Computed values

Crystal; System; Method; Remark; Result
the aqueous cleavage of the Sn-O bond of Sn(OH)3-OSn(OH)3 (a cluster model of SnO2) by water; no further explicit waters, etchant at 1 mol/L, hydrolysis; LC-ωPBE-D3(BJ)/SMD//B3LYP-D4; "this method missed its lab check; the metal has fewer neighbors than in many solids, so may react far more easily than its film; the metal may hold too few waters; ωB97M-V's barriers on metals are below measured ones; forms with a further bridge, which can be much lower, were left out"; "free energy of activation ΔG_act (25 °C, max. rise from reactants or any prior minimum) 37.2 kJ/mol; log10 k (Eyring, per bond, k in s⁻¹, 25 °C, pure water) 6.3"
acid hydrolysis of the Al–Sb bond in the AlSb cluster model Al(OH)2(H2O)-SbH2 by aqueous H3O⁺; 3 additional explicit water molecules, 1 M etchant, hydrolysis; ωB97M-V/C-PCM//B3LYP-D4; "this method missed its lab check; the metal has fewer neighbors than in many solids, so may react far more easily than its film; the metal may hold too few waters; ωB97M-V's barriers on metals are below measured ones"; "free energy of activation ΔG_act (25 °C, max. rise from reactants or any prior minimum) 45.2 kJ/mol; log10(k_Eyring/s⁻¹) per bond at 25 °C with 1 mol/L etchant 4.9"